DFT results

According to DFT-PBEsol, a single S adatom on monolayer MoTe<sub>2</sub> (remark: not checked against measurements) has an adatom adsorption energy, E<sub>ads</sub> = E(slab+atom) − E(slab) − E(atom) of -2.384 eV.

According to r2SCAN+rVV10, an isolated Pt adatom on strained Rh(111) (in-plane ε<sub>xx</sub> = ε<sub>yy</sub> = −3%) (remark: this method missed its lab check on metal adatoms; the slab's magnetism may be an artefact) has an adatom adsorption energy, E<sub>ads</sub> = E(slab+atom) − E(slab) − E(atom) of -4.947 eV.

At the r2SCAN+rVV10 level, a Mn adatom on Ag(110) (remark: this method missed its lab check on metal adatoms) shows an adatom adsorption energy, E<sub>ads</sub> = E(slab+atom) − E(slab) − E(atom) of -2.594 eV.

According to DFT-PBEsol, a single Mo adatom on Al(111) with Zr in a quarter of its top layer (remark: the same calculation in r2SCAN+rVV10 missed its lab check on metal adatoms; the adatom is metastable, as it's lower once it enters or rearranges the surface; functionals disagree on its spin; the added element's arrangement is assumed) has an adatom adsorption energy, E<sub>ads</sub> = E(slab+atom) − E(slab) − E(atom) of -3.521 eV.

According to DFT-PBEsol, a single Pt atom adsorbed on the Cu(111) surface at a biaxial tensile strain of 3% (remark: the same calculation in r2SCAN+rVV10 missed its lab check on metal adatoms) has an adatom adsorption energy, E<sub>ads</sub> = E(slab+atom) − E(slab) − E(atom) of -4.965 eV.

According to DFT-PBEsol, a single Ta atom adsorbed on the Au(111) surface at a biaxial tensile strain of 3% (remark: the same calculation in r2SCAN+rVV10 missed its lab check on metal adatoms; the adatom is metastable, as it's lower once it enters or rearranges the surface) has an adatom adsorption energy, E<sub>ads</sub> = E(slab+atom) − E(slab) − E(atom) of -5.397 eV.

According to RPBE, a Nb adatom on Pt(100) (remark: the same calculation in r2SCAN+rVV10 missed its lab check on metal adatoms; the adatom is metastable, as it's lower once it enters or rearranges the surface) has an adatom adsorption energy, E<sub>ads</sub> = E(slab+atom) − E(slab) − E(atom) of -7.678 eV.

At the HSE06+D3(BJ)//r2SCAN+rVV10 level, Au single adatom on one-layer WS<sub>2</sub>, 1.5% biaxial stretch (remark: the same calculation in r2SCAN+rVV10 missed its lab check on metal adatoms) shows an adatom adsorption energy, E<sub>ads</sub> = E(slab+atom) − E(slab) − E(atom) of -0.883 eV.

At the DFT-PBEsol level, an isolated Co adatom on Ta(110) whose top layer contains Pt at a fraction of 1/4 (remark: the same calculation in r2SCAN+rVV10 missed its lab check on metal adatoms; the added element's arrangement is assumed) shows an adatom adsorption energy, E<sub>ads</sub> = E(slab+atom) − E(slab) − E(atom) of -5.214 eV.

At the r2SCAN+rVV10 level, a Pb adatom on Ti(0001) (remark: this method missed its lab check on metal adatoms) shows an adatom adsorption energy, E<sub>ads</sub> = E(slab+atom) − E(slab) − E(atom) of -4.046 eV.